crystal & symmetry & system & method & remark & result \\
\hline
hexagonal PuCl₃ & P6₃/m & (0001)-plane biaxial strain: +3% & BLYP+U & doubtful & average DOS within approximately ±0.2 eV of the Fermi level 1.139 states/eV per atom; electron spin polarization in an energy window around E_F 100 % \\
orthorhombic GeSiC & Imm2 & +3% axial strain in the [100] direction & HSE12 & - & cell volume per atom 14 Å³/atom \\
rhombohedral KInCl₃ & R3 & (0001)-plane biaxial strain: -0.5% & r²SCAN & without LO-TO splitting & highest-frequency Γ mode without LO–TO splitting 260 cm-1 \\
trigonal Nb₄CP₂N & P3̄m1 & - & r²SCAN & - & room-temperature resistivity 55 μΩ·cm \\